Co (Fm3̄m, no. 225), step along [010] on the (100) surface, vicinal model: unreconstructed (501), single-height steps, terrace width = 8.7 Å by RPBE on rescaled PBEsol geometries (remark: such dipoles came out smaller than the few measured ones) → step dipole moment per period (positive if it lowers the work function) 0.121 D
TiN (Fm3̄m, no. 225), open step along [11-2] on the Ti-ended (111) surface, monolayer-high unreconstructed step from the (153) vicinal surface, terrace width 4.5 Å, second most stable edge termination in PBEsol for μ midway between the elemental limits, lowest-coordinated edge atom Ti (CN 2), stoichiometric by LDA on rescaled PBEsol geometries (remark: such dipoles came out smaller than the few measured ones) → step dipole moment per period (positive if it lowers the work function) 0.884 D